First-principles data

H interstitial in amorphous In-Hf-Zn-O (In:Hf:Zn = 3:1:2), charge -1, with H bonded to Zn at 1.53 Å, and 2.50 Å from the nearest O / r2SCAN meta-GGA (remark: a learned potential made the glass; this method's wavenumbers just missed their lab check) / ω_max of H (harmonic) 1884 cm^-1 / Bader charge on H -0.38 e